First-principles data

the gas-phase dissociative electron attachment e⁻ + TaCl4(OSiMe3) → TaCl4 + OSiMe3⁻ was studied in PBE0-D3(BJ)//ωB97X-D3(BJ) (remark: not checked against measurements), where its thermodynamic threshold (T = 0 K) equals 2.09 eV.

fragmentation of a free P(SiH<sub>3</sub>) molecule into SiH<sub>3</sub>⁺ + P⁻ by inelastic electron scattering was studied in r2SCAN-D4//ωB97X-D3(BJ) (remark: not checked against measurements), where its thermodynamic threshold (T = 0 K) equals 10.19 eV.

Within PBE0-D3(BJ)//ωB97X-D3(BJ), the CFClI⁻ + I dissociation channel of electron attachment to an isolated CFClI<sub>2</sub> molecule (remark: not checked against measurements) is found to have a thermodynamic threshold (T = 0 K) of -0.39 eV.

Within ωB97M-V//ωB97X-D3(BJ), the gas-phase ion-pair formation e⁻ + RuF3Cl → RuF3⁺ + Cl⁻ + e⁻ (remark: not checked against measurements; a ground state's spin is unsure) is found to have a thermodynamic threshold (T = 0 K) of 9.33 eV.

Within B2GP-PLYP-D3(BJ)//ωB97X-D3(BJ), the gas-phase ion-pair formation e⁻ + RuCl2 → RuCl⁺ + Cl⁻ + e⁻ (remark: not checked against measurements) is found to have a thermodynamic threshold (T = 0 K) of 8.58 eV.

Within ωB97M-V//ωB97X-D3(BJ), the gas-phase dissociative electron attachment e⁻ + 1-C6H12 → CH3CH2CH2CHCHCH2⁻ + H (parent molecule: 1-hexene) (remark: not checked against measurements) is found to have a thermodynamic threshold (T = 0 K) of 3.04 eV.

the gas-phase dissociative ionization e⁻ + Co(OAc) → Co + OAc⁺ (rearranged) + 2 e⁻ was studied in PBE0-D3(BJ)//ωB97X-D3(BJ) (remark: not checked against measurements), where its thermodynamic threshold (T = 0 K) equals 11.49 eV.

the gas-phase DI channel e⁻ + GeH<sub>2</sub>(CO) → 2e⁻ + GeH(CO)⁺ + H was studied in ωB97M-V//ωB97X-D3(BJ) (remark: not checked against measurements), where its thermodynamic threshold (T = 0 K) equals 10.32 eV.

Within PBE0-D3(BJ)//ωB97X-D3(BJ), the gas-phase dissociative ionization e⁻ + SrCl → Sr + Cl⁺ + 2 e⁻ (remark: not checked against measurements) is found to have a thermodynamic threshold (T = 0 K) of 17.33 eV.

the gas-phase ion-pair formation e⁻ + SF4Br → SF4⁺ + Br⁻ + e⁻ was studied in ωB97M-V//ωB97X-D3(BJ) (remark: not checked against measurements; a species has a lower, rearranged form; the neutral has a lower form), where its thermodynamic threshold (T = 0 K) equals 7.63 eV.

the dissociation of an isolated AsH<sub>2</sub>(CF<sub>3</sub>) molecule into AsH(CF<sub>3</sub>) and H⁻ upon capture of a free electron was studied in PBE0-D3(BJ)//ωB97X-D3(BJ) (remark: not checked against measurements), where its thermodynamic threshold (T = 0 K) equals 2.46 eV.

Within ωB97M-V//ωB97X-D3(BJ), the gas-phase dissociative ionization e⁻ + Ru(acac)2(CO)2 → Ru(acac)2(CO) + CO⁺ + 2 e⁻ (acac: acetylacetonato) (remark: not checked against measurements) is found to have a thermodynamic threshold (T = 0 K) of 15.81 eV.

Within r2SCAN-D4//ωB97X-D3(BJ), the gas-phase dissociative ionization e⁻ + SOI2 → SOI + I⁺ + 2 e⁻ (remark: not checked against measurements) is found to have a thermodynamic threshold (T = 0 K) of 11.49 eV.

Within ωB97M-V//ωB97X-D3(BJ), the gas-phase dissociative ionization e⁻ + MoO(OMe)2 → MoO(OMe) + OCH3⁺ (rearranged) + 2 e⁻ (remark: not checked against measurements; a ground state's spin is unsure) is found to have a thermodynamic threshold (T = 0 K) of 11.06 eV.

the gas-phase dissociative electron attachment e⁻ + NiFCl → NiCl + F⁻ was studied in r2SCAN-D4//ωB97X-D3(BJ) (remark: not checked against measurements), where its thermodynamic threshold (T = 0 K) equals 1.82 eV.

Within r2SCAN-D4//ωB97X-D3(BJ), the BCl<sub>2</sub>⁻ + SiCl<sub>3</sub> channel of dissociative attachment to B(SiCl<sub>3</sub>)Cl<sub>2</sub> in the gas phase (remark: not checked against measurements) is found to have a thermodynamic threshold (T = 0 K) of 2.31 eV.

Within CCSD(T)//ωB97X-D3(BJ), the gas-phase dissociative ionization e⁻ + Me2CO → CH3C(O)CH2 + H⁺ + 2 e⁻ (parent molecule: acetone) is found to have a thermodynamic threshold (T = 0 K) of 17.71 eV.

the gas-phase dissociative electron attachment e⁻ + Ti(OEt)3 → Ti(OEt)2⁻ + OEt was studied in B2GP-PLYP-D3(BJ)//ωB97X-D3(BJ) (remark: not checked against measurements; spin-contaminated; a structure keeps a stray imaginary mode), where its thermodynamic threshold (T = 0 K) equals 4.24 eV.

the electron-induced dipolar dissociation of gaseous SiO<sub>2</sub> into O⁻ and SiO⁺ was studied in r2SCAN-D4//ωB97X-D3(BJ) (remark: not checked against measurements), where its thermodynamic threshold (T = 0 K) equals 14.42 eV.

the gas-phase DEA process e⁻ + Si(SiH<sub>3</sub>) → Si + SiH<sub>3</sub>⁻ was studied in B2GP-PLYP-D3(BJ)//ωB97X-D3(BJ) (remark: not checked against measurements), where its thermodynamic threshold (T = 0 K) equals 1.21 eV.

the dissociative (e,2e) reaction of gas-phase SiCl<sub>3</sub>(O<sub>2</sub>CH) leading to neutral SiCl<sub>2</sub>(O<sub>2</sub>CH) and the Cl⁺ ion was studied in ωB97M-V//ωB97X-D3(BJ) (remark: not checked against measurements), where its thermodynamic threshold (T = 0 K) equals 17.82 eV.

the gas-phase dissociative ionization e⁻ + AlH2(NEt2) → AlH(NEt2) + H⁺ + 2 e⁻ was studied in PBE0-D3(BJ)//ωB97X-D3(BJ) (remark: not checked against measurements), where its thermodynamic threshold (T = 0 K) equals 17.05 eV.

Within r2SCAN-D4//ωB97X-D3(BJ), the gas-phase dissociative electron attachment e⁻ + BF2Cl → BFCl + F⁻ (remark: not checked against measurements) is found to have a thermodynamic threshold (T = 0 K) of 3.76 eV.

the gas-phase dissociative ionization e⁻ + Sn(OH)(dmamp) → Sn(dmamp)⁺ + OH + 2 e⁻ (dmamp: 1-dimethylamino-2-methyl-2-propoxo) was studied in ωB97M-V//ωB97X-D3(BJ) (remark: not checked against measurements), where its thermodynamic threshold (T = 0 K) equals 9.53 eV.